- Rb4CdSi2O7 in P-1: r2SCAN with spin–orbit coupling valence spin splitting 0.00 meV, valence spin splitting coefficient α 0.00 eV Å, conduction spin splitting 0.00 meV, conduction spin splitting coefficient α 0.00 eV Å
- orthorhombic RbH2SeI in #51: r2SCAN with spin–orbit coupling valence spin splitting 0.00 meV, valence spin splitting coefficient α 0.00 eV Å, conduction spin splitting 0.00 meV, conduction spin splitting coefficient α 0.00 eV Å
- orthorhombic CH4N4O2 in #43: r2SCAN with spin–orbit coupling valence spin splitting 0.00 meV, conduction spin splitting 0.00 meV
- triclinic C6H17GeN3S3 in #2: r2SCAN with spin–orbit coupling valence spin splitting 0.00 meV, valence spin splitting coefficient α 0.00 eV Å, conduction spin splitting 0.00 meV, conduction spin splitting coefficient α 0.00 eV Å
- monoclinic BaGa2GeO6 in #15: r2SCAN with spin–orbit coupling valence spin splitting 0.00 meV, valence spin splitting coefficient α 0.00 eV Å, conduction spin splitting 0.00 meV, conduction spin splitting coefficient α 0.00 eV Å
- monoclinic SrYF5 in #15: r2SCAN with spin–orbit coupling valence spin splitting 0.00 meV, valence spin splitting coefficient α 0.00 eV Å, conduction spin splitting 0.00 meV, conduction spin splitting coefficient α 0.00 eV Å
- monoclinic NaAlCr2O8 in #12: r2SCAN with spin–orbit coupling valence spin splitting 0.00 meV, valence spin splitting coefficient α 0.00 eV Å, conduction spin splitting 0.00 meV, conduction spin splitting coefficient α 0.00 eV Å
- trigonal CaBiSbO6 in #163: r2SCAN with spin–orbit coupling valence spin splitting 0.00 meV, valence spin splitting coefficient α 0.00 eV Å, conduction spin splitting 0.00 meV, conduction spin splitting coefficient α 0.00 eV Å